* AsH$_3$/H(1 ML, fcc)/Ru(0001), coverage 0.99 per nm², intact: r²SCAN+rVV10 shortest As(adsorbate)-Ru(surface) bond length 2.51 angstrom, largest change in arsenic-hydrogen bond length on adsorption -0.009 angstrom